Computed values

Crystal; Symmetry; System; Theory; Remark; Result; expt.
Mg6NiPtPd4; I4/mmm; uniaxially strained by -1.6% along [001]; r²SCAN; -; mean transverse strain 0.687 %; -
CaPdAuAg; I-4m2; -; r²SCAN+SOC; -; volume 18.6 Å³ per atom; -
InFeBr6; P-1; -; MS1; -; largest spin moment on one atom 3.878 μB; -
Na2Be2AsP; C2/m; -; r²SCAN; -; static dielectric constant 10.6; -
ScAlTe3; P2_1/m; -; PET-OMAD-S+D3(BJ) (machine-learned potential); -; volume 29.2 Å³ per atom; -
ZrTi3Ag4; P4mm; -; HSE06; -; density of states within about 0.2 eV of the Fermi level 0.463 states/eV per atom; -
Ba2SrCl6; P-62m; -; LDA; -; elastic Debye temperature 258.5 K; -
CsBH4; F-43m; -; HSE06; -; "lattice constant a 7.363 Å; density 2.458 g/cm³; mean distance to the nearest neighbour 1.546 Å"; CsBH4 (Fm-3m): density 2.4 g/cm³
ZnTiIrGa; F-43m; -; HSE03; -; computed band gap 0.58 eV; -
GaAl3AsSb3; P3m1; -1.2% uniaxial strain along [0001]; HSE06; -; volume 27.5 Å³ per atom; -
AuMg5; P-62m; -; HSE06; without LO-TO splitting; highest zone-center phonon frequency 294 cm⁻¹; -
Ba3GeO5; P-43m; -; rigid-ion Morse (force field); -; lowest optical phonon at the zone centre (negative if imaginary) 45.66 cm⁻¹; -
In2AlAs2P; Cm; -; vdW-DF-cx; -; mean electron effective mass 0.06 electron masses; -
triiron silicide (Fe3Si); Fm-3m; uniaxially strained by -1.6% along [001]; r²SCAN; -; "density 7.304 g/cm³; mean distance to the nearest neighbour 2.436 Å; shortest distance from Si to its first shell of neighbours 2.436 Å; longest distance from Si to its first shell of neighbours 2.436 Å; mean transverse strain 0.776 %"; unstrained Fe3Si (Fm-3m): density 7.191 g/cm³ (single crystal, 293 K)
Pb2SeBr2; R-3m; -; SCAN+rVV10; -; computed smallest direct gap 1.630 eV; -
LuSc3O6; R3; -; MACE-MPA-0 (machine-learned potential); without LO-TO splitting; highest zone-center phonon frequency 608 cm⁻¹; -